## NiMoO9P2 in Pnma
r2SCAN+U results
net spin moment: 0.15 μB per atom

## EuCd2 in Imma
r2SCAN results
net spin moment: 0.00 μB per atom

## MoK2RbS4 in C2
r2SCAN+rVV10 results
net spin moment: 0.12 μB per atom

## SrZnNi2F8 in Cmmm
r2SCAN+U results
net spin moment: 0.00 μB per atom

## MnCd2CeO6 in P2_1/c
r2SCAN+U results
net spin moment: 0.00 μB per atom

## Pu3AgTl2O12 in C2/m
r2SCAN results
net spin moment: 0.06 μB per atom

## CeLi2NaI6 in R3
r2SCAN+U results
net spin moment: 0.10 μB per atom

## Nb2MnTe6 in C2/m
r2SCAN+rVV10 results
net spin moment: 0.00 μB per atom